Computed values

## W (space group Im-3m), [01-1]-oriented step edge, as found on vicinal surfaces inclined toward (111), on the (211) face, unreconstructed, one layer high
RPBE on rescaled PBEsol geometries results
remark: the same calculation in r2SCAN+rVV10 missed its lab check; not converged with the slab's thickness or the k-mesh; depends on the convention for the terraces' area, here their perpendicular projection
ratio of this step's formation energy per unit length to that of the step along [-111]: 1.29
isolated-step energy per unit length (extrapolated from terrace widths of 6.4 to 14.6 Å): 89.3 meV/Å